First-principles data

## tetragonal SnIr2Ba2Si (space group P4mm), neutral barium monovacancy (VBa) (next to 4 Ir and 4 Sn), 24-atom host supercell
vdW-DF-C09 results
density of states within about 0.4 eV of the Fermi level: 0.528 states/eV per atom